Computed values

At the r2SCAN meta-GGA level, NbV2 (No. 194) shows an interband ε2 (3 eV) of 20 and an interband ε2 (5 eV) of 12. According to r2SCAN meta-GGA, Ca5Pt2Ag (No. 140) has an interband ε2 (0.5 eV) of 58, an interband ε2 (0.75 eV) of 40, an interband ε2 (1 eV) of 31, an interband ε2 (1.25 eV) of 21, an interband ε2 (1.5 eV) of 17 and an interband ε2 (2 eV) of 11.